First-principles data

- MgHf2Ni2(100) slab [P4/mbm], slab thickness = 7.2 Å: r2SCAN+rVV10 DOS near E_F (about ±0.2 eV) 0.754 states/eV per atom
- delafossite AgInO2 [R-3m], Cr substituting for Ag, 14.3% Cr: r2SCAN (remark: doubtful: differences from other cells or methods may come from unequal k-meshes, smearings or other settings) maximum atom-resolved spin moment 3.436 μB
- AgInTeS [I2_12_12_1]: PBEsol mean atomic volume 28.0 A^3/atom
- CdZnSiO4 [Cm], Zn-site Au (AuZn) (3-fold site), site fraction 1/4: HSE06 computed largest energy gap near the Fermi level 1.689 eV, computed energy separation between the highest filled and lowest empty states 1.689 eV, total magnetization of the cell 1 μB, maximum atom-resolved spin moment 0.419 μB
- Rb2ZrBr6 [Fm-3m]: HSE06 lattice parameter a 10.91 Å, crystal density 3.792 g/cm³, nearest-neighbor distance averaged over all atoms 2.900 Å, mean nearest-neighbour distance of Br 2.625 Å
- Y4PdGa12 [Im-3m]: PBEsol+DMFT maximum PM-phase persistent d-shell moment 0.000 μB, maximum instantaneous local moment of a d shell 0.778 μB
- PtGe2 (platinum digermanide) [Fm-3m]: MACE-MPA-0 (machine-learned potential) heat of formation -0.33 eV/atom
- SmAuBi2 [P4/nmm]: PBEsol DOS near E_F (about ±0.2 eV) 2.471 states/eV per atom, electron spin polarization in an energy window around E_F 77.65 %, maximum atom-resolved spin moment 5.425 μB
- In2GaAl3As6 [P3m1], neutral Al vacancy (VAl) (site 1 of 3), supercell of 36 atoms: r2SCAN computed largest energy gap near the Fermi level 0.267 eV, computed energy separation between the highest filled and lowest empty states 0.000 eV
- SnWMoS6, neutral Sn-on-S antisite defect (SnS) (next to 2 Mo and 1 W) in a sheet, 27-atom supercell, elemental reference states: PBEsol (remark: doubtful) defect formation enthalpy ΔH_f 1.88 eV
- LiGaMn2O6 [R3], neutral O vacancy (VO) (site 1 of 2), 40-atom supercell, elemental reference states: GAM (remark: doubtful: it includes the strain energy of another functional's geometry) defect formation enthalpy ΔH_f 2.03 eV
- Ta2Ru5Co [P4/mmm]: r2SCAN lattice parameter a 3.842 Å, c-axis length 7.630 Å